formula, symmetry, system, method, remark, result, measured
As2Te3, -, "Cl substituting for Te (3-fold site) in a sheet, 8.33% Cl", r2SCAN, doubtful, work function 4.49 eV, -
Cu3Si, -, "(0001)-cut slab, about 8 Å thick, with Au for the outermost Cu", LDA, -, density of states within about 0.2 eV of the Fermi level 0.331 states/eV per atom, -
Sn5Ge3Si4, No. 1, "V_Si⁰ defect (next to 1 Si and 3 Sn), 24-atom cell, from the pure elements", SOGGA, doubtful: it includes the strain energy of another functional's geometry, defect formation energy 1.31 eV, -
Nb4Co6GaGe, P-6m2, -, PET-OMat-S (machine-learned potential), -, bulk modulus 189 GPa, -
MnAuO3, No. 11, "(100) surface plane, 8.9 Å film", PET-OMat-S (machine-learned potential), not the ground state, surface energy 0.97 J/m2, -
Sr9CaSi6, C2/m, "neutral Si interstitial, 32-atom cell", vdW-DF2, -, density of states within about 0.4 eV of the Fermi level 0.545 states/eV per atom, -
3R-AgInO2, -, "Sb_In defect, 14.3% Sb", PBEsol, -, theoretical widest gap near the Fermi level 0.489 eV; theoretical gap between filled and empty levels 0.489 eV, "undoped AgInO2 (α, delafossite, R-3m): band gap 1.9 eV"
MoTlOI4, No. 1, -, HISS, not the ground state; doubtful, theoretical widest gap near the Fermi level 1.332 eV; theoretical gap between filled and empty levels 1.332 eV, -